Computed values

| crystal | symmetry | theory | result |
|---|---|---|---|
| K3PuSe4 | P2/c | r²SCAN+rVV10 | net spin moment 0.00 μB/atom |
| In2NpO6 | P42/mnm | r²SCAN+U | number of 5s electrons per indium atom in filled states 0.5; centre of gravity of the occupied In 5s states with respect to the top of the valence band -5.01 eV; number of 5p electrons per indium atom in filled states 0.7; centre of gravity of the occupied In 5p states with respect to the top of the valence band -3.16 eV; number of 6d electrons per neptunium atom in filled states 1.6; centre of gravity of the occupied Np 6d states with respect to the top of the valence band -3.23 eV |
| IrRhZr4 | I422 | DFT-r2SCAN | density of electronic states at εF 1.13 per eV per atom |
| RhFr2O3 | Cmcm | r²SCAN+rVV10 | electron density-of-states effective mass 22 m_e; 300 K effective density of conduction-band states NC 2.5e+21 cm^-3; ΔE to next CB (same spin) 0.44 eV; mh* 16 m_e; hole density-of-states effective mass 10 m_e; effective density of states in the valence band at 300 K 7.9e+20 cm^-3 |